compound, symmetry, case, theory, remark, result
amorphous InGaZnO_x (In/Ga/Zn molar ratio 1/3/2), -, "Zn atom (bonded to 4 O; to 5 O without the defect; 2.31 Å from the defect) at an O vacancy holding two H (charge +2; as one H on metal and a hydroxyl; the missing O was bonded to 1 In, 1 Ga and 2 Zn; nearest metals Ga at 1.7 Å, Zn at 2.1 Å, Zn at 2.3 Å, In at 2.8 Å and Ga at 3.5 Å)", DFT (r2SCAN), "not checked against measurements; a learned potential made the glass; without the cell's charged background, about 0.2 eV higher per unit of positive charge; with the core hole its sign may differ", "ΔEB(Zn 1s, initial state) with respect to the pristine-film Zn average 0.50 eV; change in the atom's initial-state Zn 1s binding energy on introducing the defect 0.59 eV"
diamond cubic Si, Fd-3m, "interstitial Ru, charge +1, spin 1/2, about D2d symmetry, nucleus: Si with 4 Si at 2.33 to 2.36 Å, 4.8 Å from the atom with the most spin, mean of 4 alike", r²SCAN on HSE06 geometries, the isotropic part lacks core polarization, isotropic hyperfine interaction with the ²⁹Si nucleus 4.23 MHz; ²⁹Si anisotropic hyperfine parameter b (with A∥ = a + 2b) 0.20 MHz
reaction cyclo[C(CF3)CHC(CF3)OSiHO]* → SiHOC(CF3)(CHC(CF3)(O))* on Cu(111), -, -, harmonic transition-state theory on optB88-vdW//rev-vdW-DF2, the same calculation in rev-vdW-DF2 missed its lab check on barriers, log₁₀ of the forward rate constant kf (s⁻¹) at 200 °C 2.0; log₁₀ of the forward rate constant kf (s⁻¹) at 300 °C 3.9; log₁₀ of the forward rate constant kf (s⁻¹) at 400 °C 5.3; base-10 logarithm of the reverse reaction rate constant in s⁻¹ at 300 °C 12.3
amorphous In-Ga-Zn oxide (In:Ga:Zn = 2:1:2), -, "28 In atoms, defect-free, quenched sample 1", DFT (r2SCAN), not checked against measurements; a learned potential made the glass, "site-averaged In 1s binding energy shift ΔEB neglecting final-state effects for the 16 atoms with a first coordination shell of 5 O, relative to the overall In average 0.01 eV; site-averaged In 1s binding energy shift ΔEB neglecting final-state effects for the 9 atoms with a first coordination shell of 6 O, relative to the overall In average -0.02 eV"
Al-Sc compound Al3Sc, #221, "vacancy-mediated migration of Cr, Al-site substitutional–vacancy pair, vacancy also on the Al site", PBEsol on r²SCAN geometries, the same calculation in r2SCAN missed its lab check, Q at fixed vacancy concentration 1.33 eV
hydroxylated monoclinic ZrO2(-111) facet bearing 4.5 bridging OH groups per square nanometer, -, "reaction butanal → butanal* (bound by its C and its O), cell footprint 1.33 nm²", optB88-vdW//r²SCAN+rVV10, r2SCAN+rVV10 missed its lab check on barriers; includes a rearrangement of the surface, activation barrier relative to the adsorbed state 0.11 eV
reaction Ir(EtCp)(CO)2* + O* → Ir(EtCp)(CO)* + CO2* on Ir(111), -, -, optB88-vdW//rev-vdW-DF2, "the same calculation in rev-vdW-DF2 missed its lab check; only an estimate, as no saddle converged", barrier height from the separately adsorbed reactants 0.58 eV
substitutional Cl at the O site in a-InGaZnO with In:Ga:Zn = 1:2:1, -, "original O coordination: 1 Zn at 1.99 Å, 2 In at 2.16 and 2.23 Å, 1 Ga at 2.18 Å, electron chemical potential at the CBM, referred to half a molecule each of Cl2 and O2", HSE06 (relaxed in HSE06), a learned potential made the glass; not checked against measurements; one site in one model, formation energy at charge +1 2.04 eV
zinc-blende InP, F-43m, "S on P's site, charge +1, atom: In with 3 P at 2.54 Å and 1 S at 2.65 Å, 2.6 Å from the defect", HSE06 ΔSCF on r²SCAN geometries, "such values missed their lab check, which had only other elements; one k-point can split like atoms by about 0.3 eV", In 3d BE shift vs. pristine crystal 0.60 eV
Rh2P, Fm-3m, r2SCAN structure, HSE06 + Boltzmann transport with a constant mean free path, the same calculation in r2SCAN missed its lab check, apparent Hall density at T = 295 K based on the magnitude of the average RH 2.54 ×10²² cm⁻³; Hall mobility per nm of mean free path at 295 K 2.54 cm²/Vs
dissociation step Mo(C6H6)2(ad) → Mo(C6H6)(ad) + C6H6(ad) on Mo(110) precovered with 1.1 × 10¹⁴ C6H6/cm², -, 1.75 nm² of surface per periodic cell, RPBE//rev-vdW-DF2, "the barrier may be too high, as the path starts above the reactants' lowest state; a lower path, on which other bonds change too, may exist; the path may rise further; any barrier to entering the layer is left out; only an estimate, as no saddle converged", ETS − E(gas-phase reactant) 1.84 eV
"GaN(10-10), with one NH2 on each top Ga and one H on each top N", -, "Cl atom (in ClMoO2; bonded to Mo) of the adsorbed product of the step N-H* + MoO2Cl2 → N-MoO2Cl* + HCl, coverage 1.01 per nm²", HSE06 ΔSCF on r²SCAN+rVV10 geometries, "its lab check passed, but had no case like this; the product may have lower forms", Cl 2p3/2 core-electron binding energy (CEBE) from the adsorbate-free substrate's vacuum level on a scale anchored to one measured line 202.57 eV
gaseous TeH(nPr), -, -, PBE0-D3(BJ), -, Te-H internuclear separation (center-ligand) 1.658 Å; Te-C internuclear separation (center-ligand) 2.157 Å; central Te atomic charge from intrinsic atomic orbitals 0.12 e; Bader charge of the central Te atom 0.39 e
amorphous organosilicate dielectric (SiCOH) averaging 0.33 methyl groups per silicon atom (simulated as Si30C10O55H30), -, "reaction Si-O + HCl → Si-Cl + H-O of one molecule with one Si-O bond, scission of a representative 1.62 Å bond, with 4 O around the attacked silicon and 2 Si subtending 137° at the leaving oxygen", PBE0-D3(BJ) on r²SCAN+rVV10 geometries, the glass is a bond-switching model; the highest of 2 saddles; a higher saddle may lie on the way, theoretical Γ-point band gap of the cell at the transition state 7.36 eV
"Te-doped GaAs (F-43m, 6.9×10²⁰ cm⁻³, 3.12% of As sites substituted)", -, "neutral dopants on a regular lattice, r2SCAN cell of the dopant-free crystal, SOC off", LAK on r²SCAN geometries, not checked against measurements, "EF relative to the CB edge (undoped host, rigid bands, equal number of added electrons) 0.593 eV; Fermi-level density of states N(EF) for the same number of electrons in rigid host bands 4.2e+21 per eV per cm³"
ordered Hf0.5Zr0.5O2, #7, "point defect H_i, polar orthorhombic phase, Hf and Zr in alternate (001) planes, charge 0, spin 1/2, about C1 symmetry, nucleus: Zr with 7 O at 2.10 to 2.29 Å and 1 H at 2.56 Å, with the most spin", DD-PBE0 on HSE06 geometries, not checked against measurements; this charge is never the stable one, ⁹¹Zr nuclear quadrupole coupling constant (NQCC) 28.8 MHz
gaseous CrH, -, name: chromium monohydride, ωB97M-V//ωB97X-D3(BJ), -, E(cation//cation) − E(cation//neutral) -0.04 eV
gas-phase oxidative addition Rh(MeCp) + NH3 → RhH(MeCp)(NH2), -, -, ωB97X-D3(BJ), -, entropy change from separated reactants to the transition state on the singlet potential energy surface at 298 K and 1 bar -155.3 J/(mol K); ZPE(TS) − ΣZPE(isolated reactants) for the singlet path -2.3 kJ/mol
gaseous CoBr(CO)2, -, name: bromodicarbonylcobalt, binary-encounter-Bethe (BEB) theory on Hartree-Fock orbitals with an ωB97M-V threshold, not checked against measurements; Hartree-Fock's electronic state may differ from DFT's, total electron-impact ionization cross section Q_ion(10 eV) 0.0582 Å²; total electron-impact ionization cross section Q_ion(12 eV) 0.709 Å²; total electron-impact ionization cross section Q_ion(15 eV) 2.03 Å²; total electron-impact ionization cross section Q_ion(20 eV) 4.02 Å²; total electron-impact ionization cross section Q_ion(30 eV) 7.41 Å²; total electron-impact ionization cross section Q_ion(50 eV) 10.5 Å²
C2_ads → 2 C_ads on RuAl(100) (Al-term.), -, -, rev-vdW-DF2, this method missed its lab check, energy barrier for the surface reaction from the adsorbed initial state 2.33 eV
single Mg atom on freestanding GaSe monolayer with one Se vacancy in the top Se layer, -, in its most strongly bound position, r²SCAN+rVV10, -, "z (mid-plane of the sheet = 0) -1.60 Å; Bader charge on the Mg atom 1.61 e; Hirshfeld atomic spin moment, Mg 0.00 Bohr magnetons; total magnetic moment 0 Bohr magnetons; shortest magnesium–selenium distance 2.49 Å"
MoOCl3 adsorbed on Si-terminated t-MoSi2(112), -, -, detailed balance with unit sticking on r²SCAN+rVV10//rev-vdW-DF2, "the same calculation in rev-vdW-DF2 missed its lab check on binding energies; some starts fell apart, so it may be short-lived", log10(k_des/s⁻¹) at 200 °C -15.8; log10(k_des/s⁻¹) at 300 °C -9.7; log10(k_des/s⁻¹) at 400 °C -5.5
"silanol-terminated alpha-cristobalite SiO2 (101) surface, 4.9 OH nm⁻², all single silanols", -, "etch step (*O)2SiF2 + HF(g) → (*O)SiF3 + *OH (HF breaking the Si-O back bond; once the site has reacted with 1 HF), simulation cell with a 1.63 nm² cross-section parallel to the surface", ωB97M-V//r²SCAN+rVV10 with a CCSD(T) cluster correction, r2SCAN+rVV10 missed its lab check on barriers; a higher saddle may lie on the way, Ea from the adsorbed state 1.58 eV; transition-state energy relative to the separated reactants 1.01 eV; barrier height for the reverse reaction 1.21 eV
"Sc-doped layered hexagonal GaN (33.3% of cation sites, layers held flat)", -, "Ga32Sc16N48 SQS supercell, one configuration, coherent with wurtzite (0001) at -1% biaxial strain", HSE06 on r²SCAN+rVV10 geometries, not checked against measurements, film energy relative to the wurtzite-type film 387.7 meV per formula unit
Pt_5 on TiN(111) with the next N plane completely substituted by O, -, "lowest total energy among the structures sampled, no cluster-surface reaction", DFT (PBEsol), "the same calculation in r2SCAN+rVV10 missed its lab check; a larger cell may hold a lower, longer shape; rests on an intact structure that is metastable against reacting with the surface; a cluster changed between flat and heaped in this method; an idealized termination; the flat form isn't level", dissociation energy for loss of one atom as an isolated adatom 2.52 eV
SrTiO3 with the perovskite structure, -, "(001) film clamped to the lattice of SrNbO3, space group Ima2, pseudocubic axes a ≤ b, single domain at 0 K and fixed strain", r²SCAN+rVV10 with PBEsol's Born charges and ε∞, "this method missed its lab check; the cell is polar, so this may be a frozen ferroelectric's response; omits the quantum motion that keeps real SrTiO3 non-polar", out-of-plane dielectric constant between fields of ±1 MV/cm 60.5; out-of-plane polarization change ΔP⊥ under an applied field of 1 MV/cm 5.27 μC/cm2; electrostatic energy density stored at 1 MV/cm along the film normal 2.61 J/cm³
amorphous InGaZnO_x (In/Ga/Zn molar ratio 1/1/2), -, "Zn atom (bonded to 4 O; 2.51 Å from the defect) at interstitial H (charge -1; as a hydroxyl; nearest metals Zn at 2.4 Å, Zn at 2.5 Å, Zn at 2.6 Å, In at 2.8 Å and Zn at 3.1 Å)", HSE06 on r²SCAN geometries, "such values missed their lab check; a learned potential made the glass; it may ionize in a larger cell; metals trap two of the electrons, and in HSE06 such forms are almost never as stable as charge +1", ⁶⁷Zn NQCC (C_Q) 30.6 MHz
pristine (001) facet of C54-type TiSi2, -, "surface Ti atom (bonded to 2 H and 8 Si, and to Si of the adsorbate; 0.1 Å above the adsorbate-free surface's top heavy atom) beside reacted trisilylamine (split into H8NSi3 (on Si and Ti) and H (on Si and Ti)), adsorbate coverage of 0.64 per nm²", PBEsol ΔSCF on r²SCAN+rVV10 geometries, "its lab check passed, but had no case like this; the thin slab distorts; the surface is metastable, as it has a lower form; its calibration, in a metal, may not carry over; other products may be lower", "binding energy of the Ti 2p3/2 photoemission line (zero at the Fermi level, calibrated using one measured line) 453.97 eV"
Si27C18O45H54 model of porous organosilicate glass (SiCOH) with two methyls for every three silicon atoms, -, "reaction Si-O + H2O → Si-OH + H-O of one molecule with one Si-O bond, breaking one 1.61 Å bond, chosen for its low saddle-point energy, between an attacked Si with 4 O ligands and a leaving O linking 2 Si at an angle of 133°", r²SCAN on r²SCAN+rVV10 geometries, the same calculation in r2SCAN+rVV10 missed its lab check on reaction energies; the glass is a bond-switching model, "net reaction energy E_rxn (reference: molecule in vacuum and empty glass matrix, negative values favorable) -0.05 eV"
am-Al2O3 with a surface OH concentration of 7.2 per nm², -, "C atom (bonded to H, C and N; one of 2 alike) of intact adsorbed 1,3-dimethylimidazol-2-ylidene, adsorbate coverage of 0.90 per nm²", HSE06 ΔSCF on r²SCAN+rVV10 geometries, "one small patch, and a learned potential made the glass; the surface is metastable, as it has a lower form", C 1s core-electron binding energy (CEBE) from the adsorbate-free substrate's vacuum level on a scale anchored to one measured line 291.75 eV
gas-phase reaction Cu(NEtMe) → CuH + MeN=CHMe, -, -, transition-state theory on PBE0-D3(BJ), not checked against measurements, log10 k_uni (s⁻¹) in the high-pressure limit at 200 °C -2.1; log10 k_uni (s⁻¹) in the high-pressure limit at 300 °C 0.6; log10 k_uni (s⁻¹) in the high-pressure limit at 400 °C 2.5
two-atom system of uncharged As and Rb in free space, -, "most stable electronic state found, E = 0 for the dissociated atoms", scalar-relativistic CCSD(T), not checked against measurements, two-body interaction energy at 2.6 Å separation -0.222 eV; two-body interaction energy at 2.8 Å separation -0.625 eV